According to DFT-r2SCAN, BaGa2B2O7 (Cmcm) has a calculated widest band gap in the vicinity of the Fermi level of 4.866 eV and a calculated ε(lowest unoccupied) − ε(highest occupied) of 4.866 eV.

When undoped ZnTiO3 (R-3) is measured, the band gap is 3.1 eV. According to DFT-HSE06, a Pb-on-Ti substitution (Pb_Ti) in LiNbO3-type ZnTiO3 (substitution level 1/8) has a calculated widest band gap in the vicinity of the Fermi level of 3.842 eV and a calculated ε(lowest unoccupied) − ε(highest occupied) of 3.842 eV.

According to DFT-HSE06, a Te-on-S substitution (Te_S) (site 2 of 3) in ordered Hg0.25Zn0.75S (Pmn2_1) (substitution level 1/16) has a calculated widest band gap in the vicinity of the Fermi level of 2.240 eV and a calculated ε(lowest unoccupied) − ε(highest occupied) of 2.240 eV.

At the DFT-PBEsol level, a Zr-on-Ta substitution (Zr_Ta) (site 2 of 2) in lutetium scandium tantalum oxide (LuScTa2O8) (P2) (substitution level 1/4) (remark: doubtful: the moment doesn't fit the electron count, so bands are partly filled on this k-mesh) shows a calculated widest band gap in the vicinity of the Fermi level of 4.087 eV and a calculated ε(lowest unoccupied) − ε(highest occupied) of 0.000 eV.